Computed values

O vacancy with an extra NH near the interface between amorphous InGaZnO4 and its amorphous SiO2 overlayer (structural model 2), depth in a-InGaZnO4 = 0.5 Å, relative to interface 1 by HISS (remark: one site in one model; includes a wider rearrangement of the stack; a lower structure may be missing; not checked against measurements) → binding energy relative to an isolated NH radical (positive if bound) with the Fermi level at midgap of amorphous InGaZnO4 2.37 eV
an O vacancy with added NH near the interface of amorphous Al2O3 on amorphous InGaZnO4, 5.1 Å into the amorphous Al2O3 from interface 1 by HISS (remark: one site in one model; the passivant doesn't stay bonded at the defect; not checked against measurements) → BE relative to a free NH radical (positive = bound), charge state +1 initial and final 4.16 eV
V_O with NH added, near the amorphous HfO2/amorphous In2O3 interface, depth in a-In2O3 = 0.6 Å, relative to interface 1 by hybrid DFT (HSE06) (remark: one site in one model; a lower structure may be missing; not checked against measurements) → energy released on capture of a gas-phase NH radical (EF = E_VBM + Eg in amorphous In2O3) 3.30 eV